Computed values

Crystal, Symmetry, Case, Functional, Result
RhNiCs2S4, P2/c, under uniaxial strain of -1% in the [010] direction, HSE12, max. atomic spin moment ms 1.402 μ_B
Ta8Te3, R-3m, -, r²SCAN+rVV10, computed band gap 0.00 eV